Computed values

PBEsol ΔSCF on r²SCAN+rVV10 geometries gives a surface Rh atom (bonded to 9 Rh, and to I of the adsorbate; level with the adsorbate-free surface's top heavy atom; one of 7 alike) beside reacted TiI4 (split into I3Ti (on Rh) and I (on Rh)) on bare Rh(111) surface (adsorbate coverage of 1.01 per nm²) (remark: its lab check passed, but had no case like this; other products may be lower) a Rh 3d5/2 BE (vs. E$_{F}$, one-point calibration to experiment) of 306.87 eV and a ΔBE(Rh 3d5/2) vs. the substrate peak of -0.35 eV.